We ran rev-vdW-DF2 on the H₂ adsorbate on the Al₃Sc(111) slab with mixed Al–Sc termination and a pre-existing N adlayer of 13.8 atoms/nm² (lateral cell area: 1.16 nm²) (remark: this method missed its lab check on clean surfaces; the surface itself rearranges; the layer rearranges into a lower form than its reference; the layer is metastable) and found that its adsorption energy (negative if bound) is -0.08 eV.
We ran transition-state theory with Eckart tunneling on r²SCAN-D4//ωB97X-D3(BJ) on the gas-phase reaction between MoO₂Cl₂ and CH₃ yielding MoO₂Cl and CH₃Cl by abstraction (remark: not checked against measurements) and found that its log10 of the rate constant in cm³ molecule⁻¹ s⁻¹ (100 °C, high-pressure limit) is -21.4, its log10 of the rate constant in cm³ molecule⁻¹ s⁻¹ (200 °C, high-pressure limit) is -18.7, its log10 of the rate constant in cm³ molecule⁻¹ s⁻¹ (300 °C, high-pressure limit) is -17.3 and its log10 of the rate constant in cm³ molecule⁻¹ s⁻¹ (400 °C, high-pressure limit) is -16.5.
When Zn on Si's site in 4H-SiC (space group P63mc) (on the 2b site with 4 C neighbours at a mean 1.89 Å) is calculated with DFT-r2SCAN (remark: the spin is unsure; this charge state isn't settled), the local moment on the Zn atom (charge 0, in its PAW sphere) is 0.16 μB.
We ran rev-vdW-DF2 on COH adsorbed on CoSi(100) exposing both Co and Si atoms and found that its shortest bond from adsorbate C to surface Co is 1.79 Å, its shortest bond from adsorbate C to surface Si is 1.87 Å, its C-O bond length within the adsorbate is 1.32 Å and its O-H bond length within the adsorbate is 0.98 Å.
When the reaction SiMe2(nBu)(NMe2) → SiMe2(nBu)* + NMe2* (SiMe2(nBu)(NMe2) = butyl(dimethylamino)dimethylsilane) on amorphous HfO₂ with 6.7 OH per 100 Å² of surface (slab cell with a surface area of 1.19 nm²) is calculated with r²SCAN+rVV10 (remark: one patch of a glass that a learned potential made), the length of the new Si-O bond in the product is 1.73 Å and the length of the new N-Hf bond in the product is 2.14 Å.
We ran rev-vdW-DF2 on NMe3 adsorbed on bare Rh(111) (molecularly adsorbed at 1.01 per nm²) (remark: the same calculation in r2SCAN+rVV10 missed its lab check) and found that its adsorption energy (negative if bound) is -1.33 eV.
We ran HSE06 on r²SCAN geometries on N on O's site at the I2 stacking fault on (0001) in ZnO (space group P63mc) (charge -1) (remark: not checked against measurements) and found that its segregation energy (on the site nearest the fault plane, negative if bound, from the side of the polar fault on which the guest's energy is lower) is 0.061 eV and its segregation energy (on the lowest site near the fault, negative if bound, from the side of the polar fault on which the guest's energy is lower) is -0.017 eV.
When an In atom (neighbours O at 2.10, 2.11, 2.19, 2.21, 2.22 and 2.33 Å; nearest metal In at 3.00 Å; 3.0 Å from the defect) at interstitial H (charge 0; as H on metal; nearest metals Zn at 1.7 Å, Zn at 2.0 Å, In at 2.9 Å, In at 3.0 Å and In at 3.2 Å) in amorphous In-Ga-Zn oxide (In:Ga:Zn = 3:1:1) is calculated with HSE06 on r²SCAN geometries (remark: a learned potential made the glass; the structure isn't a minimum in HSE06; this form is never the stable one in HSE06), the net s spin on the atom (in its PAW sphere) is -0.002 electrons, the net p spin on the atom (in its PAW sphere) is -0.002 electrons and the net d spin on the atom (in its PAW sphere) is 0.000 electrons.